Calculated properties

bare TiN(100) versus amorphous Al2O3 with 7.2 OH per nm², initial uptake of WF6 with no inhibitor, precursor at 10 Pa; transition-state theory on optB88-vdW//r²SCAN+rVV10 (no better than guessing on published processes) (remark: r2SCAN+rVV10 missed its lab check on sticking probabilities; first steps on ideal surfaces, not a film's selectivity; one patch of a glass that a learned potential made; the slab has a lower form; this approach missed its lab check on selectivity; uptake on Al2O3 may be too high; uptake on TiN(100) may be too high); log10 of the uptake rate on TiN(100) over that on Al2O3 (250 °C): 0.1; log10 of the uptake rate on TiN(100) over that on Al2O3 (400 °C): 0.7